Relaxed structures from a DFT study of interstitial H in amorphous In-Sn-Zn oxide (In:Sn:Zn = 1:1:1)

They can include metastable forms and reference structures, such as a clean host or a free molecule. Learned potentials proposed many of the starting structures, and made any amorphous part.

A periodic cell (HIn20O90Sn20Zn20, charge +1), relaxed in HSE06:
151
Lattice="12.3231 0 0 0 12.3231 0 0 0 12.3231" pbc="T T T"
O 0.755 10.572 0.145
O 10.379 10.825 0.106
Zn 8.646 11.792 0.306
Zn 2.534 11.325 0.455
In 5.398 5.24 0.567
O 5.417 3.134 0.72
O 7.584 4.933 0.661
Zn 10.51 1.957 0.763
O 2.225 1.139 0.974
In 7.438 2.854 1.042
O 10.518 5.674 1.067
O 5.617 7.354 1.083
O 8.537 8.323 1.106
O 2.412 8.393 1.092
O 11.877 0.31 1.297
O 8.788 1.264 1.301
In 4.36 1.379 1.363
O 11.688 8.606 1.4
O 6.2 0.483 1.501
O 2.528 4.804 1.459
Sn 11.695 10.643 1.697
In 8.759 6.344 1.81
O 11.658 2.95 1.905
In 5.765 10.675 1.884
O 3.724 11.13 1.922
O 7.934 11.038 2.004
Sn 0.759 1.608 2.283
In 2.207 6.693 2.354
Zn 11.385 4.78 2.534
O 4.986 5.229 2.704
Sn 7.615 0.545 2.943
Zn 8.599 9.386 2.933
O 7.369 2.732 3.232
Sn 5.588 7.327 3.153
O 0.766 10.068 3.241
O 0.175 6.363 3.307
O 6.447 9.168 3.266
Zn 2.817 9.926 3.303
O 10.497 10.302 3.253
O 4.169 1.869 3.38
In 3.309 3.937 3.374
O 7.369 6.194 3.387
O 3.684 8.039 3.383
In 11.519 8.206 3.505
O 1.493 2.932 3.591
O 9.727 4.739 3.683
O 9.562 7.567 3.66
O 0.541 0.545 4.029
O 6.141 12.031 4.146
O 9.119 0.779 4.15
In 6.244 4.392 4.173
O 2.558 5.732 4.19
In 9.277 2.887 4.54
In 11.929 11.086 4.708
O 3.322 11.224 4.746
Sn 4.453 0.573 4.92
Zn 0.751 5.519 4.977
Sn 8.938 6.104 5.01
O 5.468 6.668 5.082
Zn 6.488 10.246 5.054
O 4.417 3.985 5.216
Sn 0.784 2.133 5.346
O 11.153 2.478 5.301
O 8.366 10.458 5.339
O 7.669 4.576 5.648
In 3.369 7.015 5.623
O 11.486 8.862 5.567
O 2.34 8.871 5.755
O 2.868 1.568 5.955
In 8.917 0.074 6.114
O 0.958 4 6.071
O 8.117 7.654 6.055
O 5.259 9.197 6.116
O 10.804 11.471 6.322
O 5.697 1.855 6.384
O 10.304 5.628 6.421
O 8.747 2.175 6.475
In 9.566 9.221 6.458
Zn 0.693 8.264 6.623
Sn 3.507 10.284 6.552
O 1.459 6.434 6.685
O 4.877 11.776 6.674
Sn 6.209 7.544 6.78
Sn 4.047 2.981 6.903
O 0.396 1.232 7.11
Zn 10.808 2.303 7.223
In 7.299 3.372 7.398
H 5.127 5.131 7.357
O 4.433 6.748 7.469
O 7.656 11.99 7.73
O 5.286 4.285 7.843
O 2.111 11.478 7.754
Sn 1.113 4.799 7.949
Sn 5.821 0.507 8.092
O 2.4 3.239 8.073
Sn 2.051 1.13 8.177
Zn 11.252 11.735 8.184
O 7.065 9.107 8.278
O 11.611 3.686 8.427
Sn 10.313 5.399 8.413
O 6.829 6.439 8.358
O 3.49 9.461 8.4
O 9.783 10.104 8.423
O 10.198 0.992 8.534
O 4.048 1.439 8.524
O 0.644 8.832 8.469
O 9.753 7.415 8.575
O 8.567 4.25 8.774
O 12.193 6.095 8.943
O 6.813 1.989 9.047
Zn 5.225 9.404 9.132
Zn 1.489 7.275 9.34
Zn 11.135 8.791 9.257
Sn 8.002 10.753 9.287
O 2.474 5.623 9.447
Sn 7.974 7.676 9.402
Sn 1.888 10.262 9.404
In 4.712 6.028 9.524
O 5.899 11.266 9.491
O 12.282 11.001 9.675
In 8.829 1.603 9.905
O 1.164 1.252 9.995
Zn 12.074 2.713 10.147
O 5.249 7.931 10.346
O 9.951 5.256 10.446
O 5.95 4.608 10.642
O 2.099 8.626 10.705
O 8.258 9.264 10.688
O 8.381 12.071 10.73
Sn 7.994 4.768 10.791
O 2.91 11.28 10.828
Zn 5.155 2.793 10.904
O 3.263 3.315 11.142
O 7.749 6.732 11.095
O 11.369 8.147 11.106
Zn 4.905 11.492 11.147
Zn 2.632 1.504 11.222
O 10.838 1.571 11.212
O 0.426 4.091 11.309
In 11.82 12.085 11.331
O 8.272 2.903 11.398
O 4.536 0.992 11.584
In 11.485 5.776 11.6
Sn 2.23 4.868 11.702
O 3.867 6.085 11.693
In 4.03 8.225 12.041
Zn 9.845 8.909 12.115
O 1.004 6.488 12.202
Zn 6.963 8.375 12.192
Sn 0.754 8.486 12.232
O 5.477 9.901 12.263

A periodic cell (HIn20O90Sn20Zn20, charge +1), relaxed in r2SCAN:
151
Lattice="12.3231 0 0 0 12.3231 0 0 0 12.3231" pbc="T T T"
O 1.043 6.416 0.064
O 0.798 10.547 0.109
O 10.405 10.81 0.068
Zn 8.678 11.751 0.344
Zn 2.55 11.338 0.442
In 5.396 5.205 0.567
O 7.617 4.893 0.722
Zn 10.494 1.963 0.753
O 5.401 3.124 0.76
O 2.236 1.154 0.929
O 10.514 5.646 1.025
In 7.407 2.784 1.088
O 5.663 7.336 1.058
O 8.594 8.342 1.117
O 2.475 8.392 1.1
O 11.902 0.319 1.254
O 8.822 1.229 1.347
In 4.353 1.374 1.354
O 2.609 4.707 1.429
O 11.726 8.594 1.36
O 6.225 0.51 1.53
Sn 11.73 10.637 1.659
O 11.683 2.978 1.824
In 8.783 6.345 1.83
In 5.769 10.685 1.876
O 3.729 11.16 1.916
O 7.94 11.027 2.034
Sn 0.779 1.633 2.255
In 2.154 6.633 2.261
Zn 11.373 4.767 2.516
O 4.994 5.257 2.722
Sn 7.635 0.531 3.002
Zn 8.614 9.398 2.974
Sn 5.591 7.326 3.138
O 0.782 10.075 3.237
O 10.511 10.321 3.225
O 7.357 2.717 3.291
O 0.135 6.341 3.295
O 6.45 9.169 3.258
Zn 2.821 9.925 3.291
O 4.128 1.877 3.384
In 3.32 3.925 3.369
O 7.373 6.207 3.412
O 3.688 8.038 3.411
In 11.53 8.22 3.472
O 1.446 2.998 3.588
O 9.712 4.754 3.643
O 9.555 7.603 3.667
O 0.53 0.59 4.019
O 2.518 5.732 4.138
O 9.138 0.787 4.222
In 6.229 4.41 4.22
O 6.116 12.061 4.186
In 9.229 2.925 4.61
In 11.921 11.132 4.695
O 3.267 11.276 4.726
Sn 4.415 0.623 4.956
Zn 0.73 5.526 4.957
Sn 8.929 6.114 4.998
Zn 6.462 10.281 5.029
O 5.469 6.652 5.111
O 4.392 4.008 5.234
Sn 0.765 2.197 5.348
O 11.124 2.525 5.33
O 8.345 10.459 5.284
In 3.379 7.044 5.518
O 11.457 8.843 5.542
O 7.706 4.532 5.665
O 2.307 8.899 5.708
O 2.852 1.641 6.014
O 5.203 9.249 6.039
O 0.952 4.074 6.107
O 8.086 7.639 6.086
In 8.898 0.058 6.179
O 10.785 11.406 6.344
O 10.323 5.633 6.382
In 9.541 9.225 6.439
O 5.646 1.87 6.455
Zn 0.653 8.293 6.545
Sn 3.451 10.314 6.529
O 8.734 2.166 6.575
O 1.546 6.507 6.727
O 4.805 11.797 6.7
Sn 6.156 7.621 6.765
Sn 4.025 3.111 6.995
O 0.358 1.222 7.069
Zn 10.812 2.177 7.249
In 7.168 3.265 7.421
O 4.348 7.006 7.554
O 7.547 11.987 7.725
O 2.089 11.457 7.756
O 5.291 4.202 8.032
Sn 1.109 4.876 8.005
O 2.324 3.247 8.142
Sn 5.724 0.493 8.156
Sn 2.004 1.129 8.156
H 7.441 5.57 8.3
O 6.985 9.017 8.255
Zn 11.108 11.491 8.259
O 11.57 3.622 8.402
Sn 10.266 5.281 8.367
O 6.853 6.41 8.356
O 0.812 8.76 8.419
O 3.446 9.408 8.41
O 9.621 10.071 8.388
O 10.138 0.847 8.53
O 3.973 1.41 8.638
O 9.731 7.318 8.609
Zn 2.488 7.541 8.616
O 8.348 4.486 8.693
O 12.073 6.101 8.9
O 6.754 1.932 9.19
Zn 11.514 8.048 9.175
Zn 5.184 9.323 9.178
Sn 7.936 10.764 9.294
O 2.517 5.719 9.358
In 4.773 5.796 9.428
Sn 7.996 7.728 9.469
Sn 1.851 10.28 9.451
O 5.834 11.184 9.493
O 12.264 10.946 9.692
O 1.123 1.23 10.018
In 8.846 1.524 9.971
Zn 12.049 2.714 10.128
O 5.359 7.798 10.301
O 10.032 4.946 10.437
O 6.044 4.602 10.733
O 2.22 8.629 10.701
O 8.197 9.297 10.729
Zn 5.283 2.725 10.764
O 2.907 11.37 10.808
O 8.29 12.038 10.794
Sn 8.074 4.746 10.938
O 3.364 3.316 11.03
Zn 2.732 1.488 11.101
O 7.945 6.731 11.149
O 11.41 7.997 11.122
O 10.812 1.579 11.192
O 0.496 4.122 11.175
Zn 4.916 11.475 11.182
In 11.899 12.127 11.312
O 8.261 2.835 11.44
O 4.612 0.984 11.573
In 11.518 5.755 11.572
Sn 2.288 4.835 11.676
O 3.892 6.056 11.658
In 4.072 8.179 11.98
Zn 9.916 8.884 12.105
Sn 0.837 8.432 12.191
Zn 7.008 8.391 12.25
O 5.484 9.88 12.247

A periodic cell (HIn20O90Sn20Zn20, charge +1), relaxed in HSE06:
151
Lattice="12.3231 0 0 0 12.3231 0 0 0 12.3231" pbc="T T T"
O 1.017 6.402 0.074
O 0.782 10.531 0.118
O 10.404 10.811 0.085
Zn 8.665 11.746 0.336
Zn 2.538 11.323 0.464
In 5.414 5.215 0.561
O 5.459 3.124 0.732
O 7.626 4.943 0.676
Zn 10.523 1.905 0.794
O 2.252 1.139 0.988
In 7.472 2.861 1.074
O 10.502 5.628 1.061
O 5.656 7.332 1.055
O 2.454 8.346 1.102
O 8.582 8.333 1.09
O 11.919 0.295 1.289
O 8.786 1.241 1.32
In 4.367 1.414 1.357
O 11.726 8.59 1.372
O 6.166 0.449 1.546
O 2.527 4.681 1.511
Sn 11.736 10.621 1.667
In 8.783 6.365 1.833
In 5.755 10.648 1.825
O 11.698 2.945 1.863
O 3.721 11.068 1.917
O 7.919 11.038 2.025
Sn 0.79 1.61 2.295
In 2.152 6.63 2.3
Zn 11.367 4.749 2.545
O 4.992 5.244 2.71
Sn 7.593 0.549 2.971
Zn 8.602 9.412 2.959
Sn 5.587 7.319 3.124
O 7.354 2.733 3.247
O 6.429 9.167 3.231
O 0.762 10.084 3.249
O 10.506 10.31 3.214
O 0.144 6.356 3.313
Zn 2.815 9.932 3.329
O 4.145 1.887 3.388
In 3.313 3.923 3.415
O 7.371 6.2 3.397
O 3.688 8.019 3.408
In 11.515 8.215 3.475
O 1.462 2.963 3.626
O 9.709 4.729 3.672
O 9.553 7.578 3.665
O 0.525 0.583 4.048
O 9.092 0.799 4.191
In 6.236 4.405 4.199
O 2.533 5.733 4.164
O 6.143 12.12 4.238
In 9.234 2.909 4.621
In 11.886 11.143 4.681
O 3.295 11.293 4.746
Sn 4.424 0.64 4.968
Zn 0.745 5.553 4.984
Sn 8.921 6.097 5
Zn 6.453 10.299 4.989
O 5.482 6.686 5.09
O 4.423 4.003 5.237
O 11.119 2.485 5.342
O 8.345 10.442 5.252
Sn 0.757 2.2 5.371
In 3.397 7.068 5.511
O 11.457 8.854 5.535
O 7.694 4.524 5.649
O 2.344 8.926 5.714
O 2.877 1.659 6.019
In 8.86 0.047 6.132
O 0.914 4.077 6.122
O 8.098 7.639 6.081
O 5.226 9.282 6.052
O 10.758 11.429 6.326
O 10.291 5.607 6.386
In 9.544 9.235 6.41
O 5.66 1.879 6.463
Zn 0.677 8.33 6.534
Sn 3.472 10.337 6.548
O 8.727 2.147 6.561
O 1.548 6.524 6.692
Sn 6.168 7.643 6.743
O 4.799 11.827 6.717
Sn 4.058 3.11 6.996
O 0.392 1.23 7.082
Zn 10.814 2.159 7.267
In 7.189 3.265 7.422
O 4.375 7.029 7.511
O 7.542 11.972 7.699
O 2.119 11.475 7.781
O 5.317 4.214 8.014
Sn 1.157 4.896 7.985
O 2.353 3.265 8.116
Sn 5.742 0.508 8.152
Sn 2.036 1.145 8.155
H 7.435 5.607 8.257
O 6.881 6.445 8.331
O 6.982 9.012 8.267
Zn 11.075 11.492 8.256
O 11.552 3.608 8.427
Sn 10.293 5.265 8.36
O 0.833 8.775 8.412
O 3.451 9.43 8.42
O 9.588 10.064 8.354
O 10.141 0.855 8.567
O 3.998 1.432 8.633
O 9.797 7.318 8.57
Zn 2.52 7.573 8.605
O 8.363 4.493 8.688
O 12.105 6.072 8.86
O 6.798 1.923 9.163
Zn 11.583 7.997 9.195
Zn 5.193 9.307 9.191
O 2.564 5.746 9.288
Sn 7.924 10.77 9.273
In 4.766 5.798 9.393
Sn 8.085 7.749 9.402
Sn 1.85 10.292 9.458
O 5.841 11.193 9.483
O 12.267 10.958 9.684
O 1.149 1.237 9.995
In 8.847 1.522 9.989
Zn 12.07 2.696 10.137
O 5.222 7.756 10.285
O 10.009 5.052 10.429
O 6.018 4.612 10.717
O 2.185 8.652 10.72
O 8.216 9.294 10.69
Zn 5.241 2.749 10.832
O 2.891 11.371 10.824
O 8.297 12.027 10.775
Sn 8.05 4.774 10.875
Zn 2.715 1.458 11.126
O 3.316 3.299 11.112
O 7.871 6.752 11.06
O 11.412 7.98 11.137
O 10.835 1.55 11.223
O 0.482 4.12 11.208
Zn 4.9 11.474 11.162
In 11.872 12.088 11.318
O 8.288 2.885 11.412
O 4.599 0.981 11.592
In 11.501 5.732 11.618
O 3.84 6.015 11.742
Sn 2.255 4.796 11.794
In 4.034 8.143 11.987
Zn 9.91 8.894 12.088
Sn 0.825 8.414 12.205
Zn 6.999 8.355 12.198
O 5.47 9.848 12.208

A periodic cell (HIn20O90Sn20Zn20, charge +1), relaxed in r2SCAN:
151
Lattice="12.3231 0 0 0 12.3231 0 0 0 12.3231" pbc="T T T"
O 10.409 10.821 0.12
O 0.783 10.549 0.157
Zn 8.683 11.761 0.333
In 5.318 5.184 0.528
Zn 2.557 11.308 0.462
O 7.549 5.034 0.621
O 5.493 3.103 0.738
Zn 10.511 1.962 0.806
O 10.513 5.579 0.863
O 2.263 1.088 0.969
In 7.522 2.94 1.038
O 5.563 7.342 1.075
O 2.397 8.319 1.103
O 8.575 8.296 1.113
O 11.892 0.296 1.329
O 8.767 1.256 1.283
In 4.397 1.408 1.325
O 2.511 4.75 1.411
O 11.67 8.574 1.393
O 6.153 0.367 1.528
Sn 11.719 10.627 1.715
In 8.836 6.311 1.801
In 5.773 10.59 1.844
O 11.698 2.942 1.898
O 3.723 10.959 1.898
O 7.959 10.992 2.009
Sn 0.794 1.579 2.293
Zn 11.415 4.784 2.397
In 2.188 6.629 2.354
O 4.957 5.205 2.684
Sn 7.601 0.529 2.929
Zn 8.629 9.375 2.986
Sn 5.568 7.291 3.137
O 7.373 2.733 3.219
O 7.365 6.171 3.349
O 0.131 6.317 3.28
O 6.444 9.137 3.289
Zn 2.82 9.862 3.316
O 0.777 10.005 3.274
O 10.503 10.297 3.267
O 4.183 1.829 3.377
In 3.312 3.893 3.368
O 3.659 7.988 3.426
O 9.718 4.747 3.545
In 11.558 8.212 3.533
O 1.497 2.913 3.607
O 9.583 7.571 3.61
O 0.564 0.515 4.056
O 9.135 0.782 4.12
In 6.233 4.38 4.179
O 2.497 5.67 4.199
O 6.229 12.031 4.257
In 9.254 2.903 4.534
O 3.377 11.208 4.722
In 11.918 11.06 4.751
Sn 8.928 6.099 4.919
Sn 4.504 0.58 4.965
Zn 0.666 5.466 4.971
O 5.432 6.577 5.055
Zn 6.523 10.193 5.085
O 4.423 3.952 5.196
O 11.153 2.555 5.289
Sn 0.778 2.112 5.366
O 8.418 10.372 5.362
O 7.739 4.526 5.612
In 3.32 6.948 5.626
O 11.469 8.906 5.599
O 2.329 8.849 5.745
O 2.91 1.569 6.027
O 8.049 7.605 5.961
In 8.884 0.033 6.059
O 1.017 3.98 6.08
O 5.337 9.185 6.238
O 10.361 5.658 6.296
O 10.837 11.649 6.328
O 5.726 1.839 6.418
O 8.748 2.158 6.517
Sn 3.496 10.275 6.527
Zn 0.669 8.272 6.621
In 9.52 9.101 6.591
O 1.354 6.423 6.698
O 4.885 11.754 6.73
Sn 6.189 7.389 6.751
Sn 4.101 3.057 6.951
O 0.393 1.265 7.159
Zn 10.736 2.352 7.189
In 7.289 3.407 7.454
O 4.36 6.847 7.479
O 2.081 11.467 7.71
O 7.729 12.044 7.777
O 5.355 4.175 7.96
Sn 1.082 4.772 7.975
Sn 5.865 0.517 8.123
O 2.42 3.233 8.129
Sn 2.107 1.13 8.16
Zn 11.329 11.891 8.163
Sn 10.28 5.497 8.29
O 6.933 6.408 8.349
O 9.809 7.613 8.281
O 7.254 9.12 8.314
O 11.561 3.766 8.368
O 3.533 9.514 8.412
O 9.881 10.267 8.44
O 0.695 8.833 8.464
O 4.091 1.412 8.642
O 10.402 1.185 8.709
O 8.686 4.199 8.815
Zn 5.403 9.513 8.787
O 12.111 6.113 9.061
O 6.817 1.978 9.198
In 4.764 5.758 9.307
Zn 11.205 9.03 9.288
Sn 8.107 10.778 9.341
O 2.426 5.604 9.414
Zn 1.452 7.267 9.353
Sn 8.137 7.642 9.435
Sn 1.905 10.284 9.403
H 3.987 8.122 9.486
O 5.974 11.252 9.506
O 12.279 10.988 9.669
O 1.169 1.207 9.99
In 8.871 1.671 9.974
Zn 12.005 2.594 10.032
O 4.806 7.931 9.988
O 9.602 5.968 10.313
O 5.931 4.492 10.645
Zn 5.191 2.642 10.656
O 2.121 8.626 10.704
O 8.428 9.234 10.713
Sn 7.909 4.883 10.811
O 2.92 11.305 10.829
O 8.417 12.113 10.783
O 7.207 6.841 10.999
O 0.364 4.066 11.131
O 11.398 8.198 11.055
Zn 4.914 11.436 11.119
Zn 2.666 1.453 11.19
O 3.304 3.272 11.151
O 10.86 1.558 11.291
In 11.445 5.794 11.344
In 11.866 12.088 11.35
O 8.504 3.083 11.449
O 4.583 0.948 11.559
Sn 2.196 4.825 11.628
O 3.859 6.053 11.619
In 4.02 8.164 12.031
O 0.964 6.441 12.11
Sn 0.756 8.449 12.231
Zn 9.908 8.902 12.154
O 5.512 9.794 12.171
Zn 7.013 8.363 12.273

A periodic cell (HIn20O90Sn20Zn20, charge +1), relaxed in HSE06:
151
Lattice="12.3231 0 0 0 12.3231 0 0 0 12.3231" pbc="T T T"
O 0.769 10.542 0.168
O 10.401 10.816 0.15
Zn 8.672 11.763 0.335
In 5.36 5.195 0.511
Zn 2.542 11.322 0.474
O 7.582 5.035 0.596
O 5.535 3.107 0.688
Zn 10.539 1.897 0.838
O 10.538 5.589 0.912
O 2.273 1.083 1.001
In 7.556 2.959 1.02
O 5.578 7.337 1.07
O 2.366 8.262 1.095
O 8.577 8.285 1.104
O 8.752 1.258 1.28
In 4.407 1.447 1.316
O 11.907 0.266 1.368
O 2.421 4.759 1.434
O 11.688 8.566 1.41
O 6.118 0.352 1.538
Sn 11.722 10.604 1.729
In 8.841 6.311 1.804
In 5.749 10.583 1.837
O 11.71 2.909 1.923
O 3.705 10.888 1.893
O 7.929 11.003 2.006
Sn 0.806 1.558 2.317
Zn 11.414 4.758 2.435
In 2.188 6.624 2.384
O 4.95 5.188 2.657
Sn 7.569 0.539 2.918
Zn 8.618 9.366 2.941
Sn 5.566 7.285 3.123
O 7.366 2.738 3.187
O 7.36 6.165 3.333
O 0.14 6.332 3.302
O 6.433 9.13 3.268
O 0.753 10.011 3.293
O 10.493 10.277 3.264
O 4.187 1.831 3.368
In 3.304 3.893 3.38
O 3.659 7.972 3.416
Zn 2.809 9.867 3.351
In 11.54 8.205 3.548
O 1.512 2.885 3.625
O 9.712 4.727 3.573
O 9.579 7.544 3.614
O 0.555 0.514 4.074
O 9.079 0.788 4.126
In 6.234 4.377 4.149
O 2.511 5.663 4.213
O 6.217 12.047 4.253
In 9.242 2.891 4.543
In 11.889 11.064 4.746
O 3.389 11.218 4.743
Sn 8.92 6.083 4.927
Sn 4.503 0.587 4.966
Zn 0.677 5.479 4.988
O 5.43 6.587 5.032
Zn 6.526 10.205 5.065
O 4.446 3.933 5.176
O 11.137 2.527 5.287
Sn 0.76 2.116 5.371
O 8.413 10.377 5.401
O 7.723 4.516 5.589
In 3.317 6.969 5.614
O 11.465 8.902 5.611
O 2.347 8.869 5.757
O 2.925 1.575 6.019
O 8.048 7.594 5.965
In 8.88 0.034 6.062
O 0.964 3.978 6.089
O 5.334 9.19 6.213
O 10.327 5.663 6.32
O 10.833 11.669 6.321
O 5.727 1.831 6.41
O 8.746 2.162 6.518
Sn 3.515 10.286 6.543
Zn 0.689 8.282 6.645
In 9.52 9.092 6.588
O 1.37 6.425 6.68
Sn 6.173 7.407 6.716
O 4.897 11.76 6.734
Sn 4.119 3.053 6.932
O 0.414 1.26 7.152
Zn 10.734 2.38 7.197
In 7.291 3.406 7.44
O 4.359 6.856 7.443
O 2.112 11.478 7.728
O 7.732 12.06 7.783
O 5.366 4.177 7.928
Sn 1.096 4.789 7.966
Sn 5.868 0.527 8.12
Sn 2.129 1.145 8.139
O 2.437 3.252 8.08
Zn 11.35 11.93 8.151
Sn 10.297 5.502 8.307
O 6.88 6.47 8.338
O 9.786 7.595 8.306
O 7.239 9.152 8.31
O 11.566 3.777 8.384
O 3.544 9.527 8.423
O 9.874 10.256 8.427
O 0.714 8.837 8.49
O 4.1 1.427 8.615
O 10.403 1.209 8.721
O 8.641 4.278 8.778
Zn 5.398 9.517 8.837
O 12.138 6.112 9.016
O 6.837 1.981 9.175
In 4.76 5.758 9.25
Zn 11.217 9.052 9.288
Sn 8.107 10.785 9.322
O 2.453 5.6 9.405
Zn 1.433 7.255 9.441
Sn 8.109 7.673 9.399
Sn 1.914 10.294 9.408
H 3.978 8.115 9.499
O 5.98 11.274 9.509
O 12.292 11.014 9.664
O 1.206 1.23 9.95
In 8.862 1.647 9.972
Zn 12.022 2.573 10.039
O 4.787 7.905 10.002
O 9.678 5.88 10.332
O 5.938 4.536 10.621
Zn 5.196 2.679 10.715
O 2.128 8.663 10.727
O 8.405 9.245 10.692
Sn 7.928 4.88 10.767
O 2.908 11.32 10.836
O 8.435 12.098 10.771
O 7.292 6.834 10.98
O 11.395 8.241 11.059
Zn 4.903 11.441 11.115
Zn 2.671 1.452 11.179
O 3.303 3.275 11.198
O 0.383 4.044 11.157
O 10.886 1.52 11.312
O 8.492 3.08 11.41
In 11.447 5.725 11.387
In 11.836 12.041 11.366
O 4.581 0.954 11.57
Sn 2.201 4.822 11.654
O 3.846 6.045 11.683
O 0.966 6.467 11.951
In 4.002 8.147 12.049
Zn 9.893 8.906 12.132
Sn 0.743 8.451 12.228
O 5.492 9.778 12.171
Zn 7.012 8.356 12.258

A periodic cell (HIn20O90Sn20Zn20, charge -1), relaxed in r2SCAN:
151
Lattice="12.3231 0 0 0 12.3231 0 0 0 12.3231" pbc="T T T"
O 1.073 6.437 0.026
O 0.764 10.54 0.054
O 10.352 10.784 0.051
Zn 8.66 11.828 0.364
Zn 2.5 11.344 0.457
Zn 10.359 2.065 0.595
In 5.313 5.146 0.589
O 7.558 4.841 0.76
O 2.186 1.132 0.948
O 5.291 3.122 1.019
O 8.549 8.27 1.036
In 7.294 2.683 1.129
O 10.527 5.72 1.091
O 5.648 7.301 1.055
O 2.463 8.416 1.099
O 11.849 0.291 1.21
O 11.74 8.583 1.326
In 4.32 1.287 1.406
O 2.678 4.746 1.356
O 8.841 1.222 1.463
O 6.257 0.521 1.572
Sn 11.71 10.625 1.629
O 11.583 2.959 1.774
In 8.721 6.301 1.811
In 5.802 10.653 1.857
O 3.755 11.199 1.894
O 7.953 11 2.041
Sn 0.673 1.615 2.223
In 2.175 6.624 2.231
Zn 11.334 4.729 2.533
O 4.966 5.279 2.763
Zn 8.605 9.297 2.811
Sn 7.667 0.47 3.072
Sn 5.584 7.314 3.144
O 0.811 10.148 3.15
O 10.495 10.267 3.191
In 3.295 3.893 3.306
O 0.142 6.281 3.259
O 6.469 9.149 3.269
Zn 2.833 9.936 3.281
O 4.082 1.836 3.425
O 7.326 2.681 3.354
O 7.356 6.194 3.421
O 3.684 8.041 3.387
In 11.524 8.145 3.383
O 1.396 2.971 3.547
O 9.679 4.732 3.668
O 9.544 7.601 3.678
O 0.458 0.576 4.013
O 2.512 5.709 4.108
In 6.186 4.383 4.228
O 6.108 12.006 4.183
O 9.151 0.732 4.314
In 9.176 2.888 4.582
In 11.906 11.073 4.664
O 3.297 11.245 4.742
Zn 0.733 5.484 4.934
Sn 4.432 0.606 4.985
Sn 8.894 6.094 5.02
O 5.442 6.653 5.134
Zn 6.52 10.241 5.061
O 4.325 4.015 5.228
Sn 0.739 2.152 5.344
O 11.099 2.535 5.304
O 11.607 8.852 5.388
O 8.347 10.54 5.447
In 3.371 6.979 5.534
O 7.615 4.593 5.693
O 2.378 8.861 5.716
O 2.799 1.611 6.024
O 8.076 7.658 6.028
O 0.908 4.025 6.093
O 5.271 9.216 6.096
In 9.646 9.19 6.247
In 8.956 0.115 6.353
O 5.59 1.875 6.437
O 10.804 11.282 6.381
O 8.605 2.243 6.521
O 10.232 5.604 6.458
Zn 0.7 8.297 6.536
Sn 3.517 10.274 6.543
O 1.468 6.456 6.663
O 4.857 11.772 6.695
Sn 6.181 7.559 6.817
Sn 3.984 3.11 6.983
O 0.31 1.159 7.1
Zn 10.717 2.431 7.194
In 7.142 3.445 7.482
O 4.277 6.975 7.599
O 2.162 11.467 7.732
O 7.573 12.034 7.865
Sn 1.028 4.891 8
O 2.285 3.255 8.115
O 5.228 4.178 8.073
Zn 11.399 11.907 8.148
Sn 5.724 0.492 8.152
Sn 2.003 1.14 8.16
O 10.062 8.47 8.154
O 6.858 6.366 8.289
O 7.165 9.025 8.3
O 10.098 1.044 8.372
O 11.583 3.692 8.427
O 1.021 8.741 8.391
O 3.585 9.457 8.445
Sn 10.134 5.276 8.502
O 3.965 1.412 8.638
Zn 2.607 7.517 8.702
H 10.062 9.88 8.824
O 11.976 6.139 8.915
O 8.534 3.879 8.969
O 9.831 10.823 9.023
Zn 11.7 8.064 9.12
O 6.625 1.943 9.23
Sn 8.38 7.512 9.174
Zn 5.342 9.272 9.163
O 2.389 5.683 9.407
In 5.014 5.856 9.444
Sn 1.965 10.301 9.439
Sn 7.878 10.766 9.463
O 5.794 11.181 9.515
O 0.081 11.018 9.584
In 8.76 1.614 9.873
O 1.121 1.271 9.999
Zn 12.031 2.728 10.142
O 5.38 7.832 10.385
Zn 5.188 2.665 10.555
O 10.074 4.826 10.615
O 8.311 9.137 10.642
O 2.276 8.644 10.706
O 6.043 4.493 10.793
O 2.918 11.406 10.841
O 8.108 12.168 10.887
O 3.351 3.286 11.017
Sn 8.081 4.651 11.002
O 7.934 6.644 10.996
O 10.778 1.523 11.1
O 11.434 8.017 11.073
Zn 2.68 1.479 11.169
O 0.484 4.101 11.235
Zn 4.917 11.498 11.213
In 11.777 12.033 11.238
Sn 2.299 4.873 11.524
O 4.599 1.003 11.624
O 8.344 2.751 11.608
In 11.529 5.772 11.629
O 3.925 6.06 11.584
In 4.084 8.194 12.021
Zn 6.998 8.179 11.985
Zn 9.845 8.877 11.987
Sn 0.846 8.444 12.156
O 5.497 9.893 12.242
